Computed values

CeK3Pu2S6 in C2/m, monoclinic
functional: DFT-HSE06
calculated min. direct gap: 2.53 eV